DFT results

orthorhombic Sc2Ru3In (Cmmm), (100) surface, film 4.4 angstroms in thickness; MS-B86bl; work function 3.76 eV
tetragonal TiRh (P4/mmm); SG4; DOS near E_F (about ±0.4 eV) 1.126 states/eV per atom
hexagonal GeSi5 (P6_3mc), point defect Si_{Ge}^{0}, 48 atoms per supercell; PBEsol; computed largest energy gap near the Fermi level 0.246 eV; computed energy of the lowest unoccupied state relative to the highest occupied state 0.246 eV
cubic MoAl (Fd-3m); PET-MAD-S 1.6 (machine-learned potential); E_form -0.23 eV atom⁻¹